| crystal | symmetry | system | method | remark | result |
|---|---|---|---|---|---|
| amorphous indium gallium oxide with an atomic In:Ga ratio of 1:1 | - | 108 O atoms, sample 4, generated by quenching, no defect introduced | LAK on r²SCAN geometries | such values missed their lab check; a learned potential made the glass | all-site mean magnitude of C_Q (e²qQ/h) for ¹⁷O 4.12 MHz; site-averaged magnitude of the ¹⁷O NMR quadrupolar coupling C_Q (75 sites with 3 metal atoms in the first coordination shell) 4.75 MHz; site-averaged magnitude of the ¹⁷O NMR quadrupolar coupling C_Q (31 sites with 4 metal atoms in the first coordination shell) 2.53 MHz |
| bare α-Al2O3(0001) | - | ordered monolayer of the phosphonic acid C12H27O3P (R-PO(OH)2 → RPO3H* + H*, R = dodecyl, H* on a surface anion), 5.11 molecules per nm², 1 per cell | r²SCAN+rVV10 on rev-vdW-DF2 geometries | this kind of calculation missed its lab check; such changes were mostly too negative; protons moved, so the layer isn't quite the equation's product; includes a rearrangement of the surface | work function shift ΔΦ on coating (vacuum-level step, excluding band bending) -0.06 eV |
| V_N in a TiN(001)/a-SiO2/TiN(001) stack with 1.7 extra O atoms per nm² | - | interface 1, first electrode layer from the oxide, 5 titanium neighbours, N = 8.6×10¹³ cm⁻² | LAK | one site in one model; not checked against measurements | formation energy with E_F at the electrode Fermi level, relative to N2 molecules 3.04 eV |
| isolated neutral K–Sc atom pair | - | spin-polarized (unrestricted), lowest state found | scalar-relativistic PBE0 | unlike r2SCAN's | excess of α over β electrons at an interatomic distance of 0.25 Å 0.00 |
| the gas-phase reaction Rh(MeCp)(C2H4)2 + NH3 → Rh(NH2)(C2H4)2 + MeCpH | - | - | transition-state theory on PBE0-D3(BJ) | not checked against measurements; the saddle lies below the separated products; the barrier from the reactants' complex may be much higher | log10 of the pseudo-first-order rate constant in s⁻¹ at 100 Pa of co-reactant and 200 °C -15.5; log10 of the pseudo-first-order rate constant in s⁻¹ at 100 Pa of co-reactant and 300 °C -12.5; log10 of the pseudo-first-order rate constant in s⁻¹ at 100 Pa of co-reactant and 400 °C -10.3 |
| Mo | Im-3m | jump of one solute Ta atom into a neighboring Mo vacancy, jump distance 2.73 Å, fractional displacement (0.5, 0.5, 0.5) | PBEsol + a wind-force scattering model | the same calculation in r2SCAN missed its lab check; its sign is often wrong in transition metals | electromigration wind-force coefficient K, Z*_wind × ρ, with j parallel to the jump vector (negative = force in the direction of electron flow) 83 uOhm cm |
| pristine surface of amorphous InGaZnO4 | - | N atom (bonded to 2 C and Hf) of intact adsorbed Hf(NMe2)4, areal coverage of 0.86 per square nanometer | HSE06 ΔSCF on r²SCAN+rVV10 geometries | its lab check passed, but had no case like this; one small patch, and a learned potential made the glass; partly dissociated, with a bond stretched by over 18% | N 1s core-electron binding energy (CEBE) from the adsorbate-free substrate's vacuum level on a scale anchored to one measured line 403.68 eV |
| the gas-phase dissociative ionization e⁻ + BCl(NMe2) → B(NMe2) + Cl⁺ + 2 e⁻ | - | - | CCSD(T)//ωB97X-D3(BJ) | not checked against measurements | E_th (thermochemical, 0 K) 16.54 eV |